First-principles data

r2SCAN+rVV10 gives the band of the O-H stretch of OH bonded to Hf (one mode per cell) at the reacting site before the step O-H* + O-MoO2Cl* → (O)2MoO2* + HCl (earlier: MoO2Cl2 binds at O-H and loses Cl as HCl) on hydroxylated monoclinic HfO2(-111) slab carrying 2.3 bridging and 2.3 terminal OH groups per square nanometer (1.3 nm² per periodic cell) (remark: other bonds also changed, which the equation doesn't show) an average bond length for the stretching mode of 0.961 Å and a Cartesian force constant of the bonded pair projected onto the bond axis of 49.8 eV/Å².
rev-vdW-DF2 gives the band of the O-H stretch of weakly hydrogen-bonded OH bonded to Si (the lower in wavenumber of 2 such; one mode per cell) at the reacting site before the step Zr-O-H* + HfCl4 → Zr-O-HfCl3* + HCl (earlier: ZrCl4 binds at O-H and loses Cl as HCl, then H2O replaces the grafted group's Cl with OH, releasing HCl (three times)) on (101) surface of α-cristobalite SiO2 with 4.9 Q³ silanols/nm² (1.6 nm² per periodic cell) an average bond length for the stretching mode of 0.981 Å.